Within vdW-DF-cx, C6H12 (space group P21/c, monoclinic) (at 1 GPa) is found to have a hole effective mass mh* harmonically averaged over directions of 2.241 mₑ.
Within r²SCAN, TaMoSi2C4 (space group P3m1) is found to have a calculated band gap Eg of 0.00 eV.